| compound | symmetry | theory | plasma frequency ωp [eV] | √⟨v_F²⟩ [×10⁵ m/s] | figure of merit ρ0λ [×10⁻¹⁶ Ω m²] | smallest principal plasma frequency [eV] | largest principal plasma frequency [eV] | resistivity scaling figure of merit ρλ for the best axis [×10⁻¹⁶ Ω m²] |
|---|---|---|---|---|---|---|---|---|
| tetragonal Sr₂InGe₂ | P4/mbm | r²SCAN | 3.27 | 5.21 | 26.1 | 2.73 | 3.51 | 25.2 |